Computed values

MgPd$_{14}$In [No. 123] by rev-vdW-DF2 -> mean density of states in a window of roughly ±0.4 eV centred on E$_{F}$ 1.200 states/eV per atom
MnFe$_{2}$Co$_{2}$ [No. 156], Cr substituting for Mn (CrMn) (next to 6 Co and 6 Mn), 16.7% Cr substitution by DFT (r2SCAN) (remark: doubtful) -> mean density of states in a window of roughly ±0.4 eV centred on E$_{F}$ 1.163 states/eV per atom, near-E$_{F}$ spin polarization -39.12 %, net spin magnetisation per cell 59.32 μ_B, maximum site-projected spin moment 2.737 μ_B
Sr2AgCu3Sb4 [C222], Ba substituting for Sr, 1 in 6 by PBEsol+D3 -> mean density of states in a window of roughly ±0.4 eV centred on E$_{F}$ 0.314 states/eV per atom
Zr2TiRuN4 [P2_1/m] by DFT (r2SCAN) -> mean density of states in a window of roughly ±0.4 eV centred on E$_{F}$ 0.251 states/eV per atom
YPd$_{2}$Al$_{3}$ [No. 191], Ni substituting for Al (NiAl), 1-in-18 replacement by vdW-DF3-opt2 -> mean density of states in a window of roughly ±0.4 eV centred on E$_{F}$ 0.467 states/eV per atom
D0c Pt$_{3}$Al, Nb substituting for Al (NbAl), 25% Nb substitution by DFT (r2SCAN) (remark: doubtful: the cell's symmetry or starting geometry may have kept it from a lower structure) -> mean density of states in a window of roughly ±0.4 eV centred on E$_{F}$ 0.468 states/eV per atom
Sn$_{4}$Ge$_{11}$Si [No. 156], neutral Ge vacancy (VGe) (site 1 of 11), calculated in a cell of 48 atoms by DFT (r2SCAN) -> mean density of states in a window of roughly ±0.4 eV centred on E$_{F}$ 0.156 states/eV per atom
FeSi$_{2}$ [No. 123], Co substituting for Si (CoSi), 1-in-16 replacement by AM05 -> mean density of states in a window of roughly ±0.4 eV centred on E$_{F}$ 0.480 states/eV per atom, near-E$_{F}$ spin polarization -4.08 %, net spin magnetisation per cell 0.510 μ_B, maximum site-projected spin moment 0.371 μ_B
Fe$_{2}$CoGa [No. 123] by r²SCAN+rVV10 -> mean density of states in a window of roughly ±0.4 eV centred on E$_{F}$ 0.518 states/eV per atom, near-E$_{F}$ spin polarization -32.24 %, maximum site-projected spin moment 2.765 μ_B
Hf$_{2}$MoGa$_{5}$ [No. 139], neutral Mo vacancy (VMo), calculated in a cell of 32 atoms by hybrid DFT (HSE06) -> mean density of states in a window of roughly ±0.4 eV centred on E$_{F}$ 0.359 states/eV per atom
antiperovskite Mn$_{4}$N [No. 221], In substituting for Mn (InMn) (12-fold site), 1-in-32 replacement by DFT (r2SCAN) -> mean density of states in a window of roughly ±0.4 eV centred on E$_{F}$ 0.694 states/eV per atom, near-E$_{F}$ spin polarization -46.18 %, net spin magnetisation per cell 106.8 μ_B, maximum site-projected spin moment 4.023 μ_B
Ba3MgY3Se8 [R-3m] by HSE12s -> mean density of states in a window of roughly ±0.4 eV centred on E$_{F}$ 0.201 states/eV per atom
ZrCo2Zn [Fm-3m], Mn substituting for Co, 1 in 16 by DFT (r2SCAN) (remark: doubtful) -> mean density of states in a window of roughly ±0.4 eV centred on E$_{F}$ 0.390 states/eV per atom, near-E$_{F}$ spin polarization -4.19 %, net spin magnetisation per cell 4.382 μ_B, maximum site-projected spin moment 3.738 μ_B
Sr$_{5}$InAl$_{8}$ [No. 166], neutral Al vacancy (VAl) (3-fold site), calculated in a cell of 28 atoms by DFT (r2SCAN) -> mean density of states in a window of roughly ±0.4 eV centred on E$_{F}$ 0.450 states/eV per atom
SrLa$_{3}$Ti$_{4}$O$_{12}$ [No. 25], neutral La vacancy (VLa) (site 1 of 3), calculated in a cell of 40 atoms by MS-B86bl -> mean density of states in a window of roughly ±0.4 eV centred on E$_{F}$ 0.273 states/eV per atom
TaRhGe [No. 62] by WC -> mean density of states in a window of roughly ±0.4 eV centred on E$_{F}$ 0.391 states/eV per atom
Ca2IrRhGe4 [Amm2], Bi substituting for Ge (next to 1 Ge, 2 Ir and 1 Rh), 1 in 16 by hybrid DFT (HSE06) -> mean density of states in a window of roughly ±0.4 eV centred on E$_{F}$ 0.342 states/eV per atom
L10 CoPt [No. 123], Sb substituting for Co (SbCo), 1-in-16 replacement by DFT (PBEsol) -> mean density of states in a window of roughly ±0.4 eV centred on E$_{F}$ 1.129 states/eV per atom, near-E$_{F}$ spin polarization -58.14 %, maximum site-projected spin moment 1.896 μ_B
Heusler VNi$_{2}$Al, Sn substituting for Al ($\mathrm{Sn_{Al}}$), 1-in-8 replacement by GAM -> mean density of states in a window of roughly ±0.4 eV centred on E$_{F}$ 1.160 states/eV per atom
WMo$_{3}$S$_{2}$Te$_{6}$ [No. 6] by optB88-vdW -> mean density of states in a window of roughly ±0.4 eV centred on E$_{F}$ 0.350 states/eV per atom
La3Ru [Pnma], Cu substituting for Ru, 1 in 8 by DFT (PBEsol) -> mean density of states in a window of roughly ±0.4 eV centred on E$_{F}$ 1.156 states/eV per atom
V$_{14}$PdIr [No. 221] by HISS (remark: doubtful: the average over energy may be far from the value at the Fermi level itself, and can even change the other way) -> mean density of states in a window of roughly ±0.4 eV centred on E$_{F}$ 0.797 states/eV per atom
In$_{3}$SbSe$_{2}$ [No. 139], neutral Sb-on-In antisite defect (SbIn) (next to 1 Sb and 5 Se), calculated in a cell of 30 atoms by hybrid DFT (HSE06) -> mean density of states in a window of roughly ±0.4 eV centred on E$_{F}$ 0.269 states/eV per atom
Ta$_{3}$Ir [No. 223] by DFT (PBEsol) -> mean density of states in a window of roughly ±0.4 eV centred on E$_{F}$ 0.562 states/eV per atom